According to r2SCAN+U, MgCo3MnO8 (space group C2) has a root-mean-square displacement of Mg along one axis at 0 K of 0.056 angstrom, a root-mean-square displacement of Co along one axis at 0 K of 0.033 angstrom, a root-mean-square displacement of Mn along one axis at 0 K of 0.035 angstrom and a root-mean-square displacement of O along one axis at 0 K of 0.049 angstrom.
According to HSE06 + SOC, Ca5Ga2As6 (space group Pbam) has an intrinsic carrier concentration at 600 K of 9.2e+16 per cm³ and an intrinsic carrier concentration at 900 K of 1.6e+18 per cm³.
According to r2SCAN+U, CuMnO3 (space group P-1) (T = 300 K) has an a-axis lattice thermal conductivity of 17 W m-1 K-1, a lattice thermal conductivity κl in the b direction of 16 W m-1 K-1 and a lattice thermal conductivity κl in the c direction of 15 W m-1 K-1.
According to r2SCAN meta-GGA, SrSc2F8 (space group C2/m) (T = 300 K) has a median mean free path of heat carriers of 4.3 nm, a median phonon group velocity (heat-carrying modes) of 2.8 km s⁻¹ and a median τph (heat carriers) of 1.6 ps.